Simulation summary

tetragonal Sr3CaAg4 intermetallic (space group P4/mmm) by HSE06 => density of states within about 0.4 eV of the Fermi level 0.633 states/eV per atom
orthorhombic scandium germanide Sc3Ge4 (space group Cmcm), neutral Ge monovacancy (next to 2 Ge and 7 Sc), 42-atom host supercell by HSE06 => density of states within about 0.4 eV of the Fermi level 0.322 states/eV per atom